| formula | space group | method | result | experimental value |
|---|---|---|---|---|
| Mn2FeGa | Imm2 | r²SCAN | crystal density 7.51 g/cm^3; formation energy ΔEcp relative to the most competing phases 36 meV per atom; energy of cohesion 3.61 eV per atom; electronic density of states at the Fermi level N(EF) 0.45 per eV per atom | - |
| calcium fluoride (CaF₂) | Fm-3m | AFQMC on cohesion (with the RPA's size correction) | AFQMC cohesive energy 5.45 eV per atom; correlation share of E_coh 23 % | cohesive energy = 5.35 eV per atom |